Computed values

PBEsol on rescaled r2SCAN geometries run on MgAl2O4 [Fd-3m], cleavage on the (111) plane, spinel structure, cut between atomic planes 0.58 Å apart, with Mg outermost on one side and Al on the other (remark: not checked against measurements) finished: peak traction (in rigid separation, estimated at r2SCAN's peak opening) = 45.8 GPa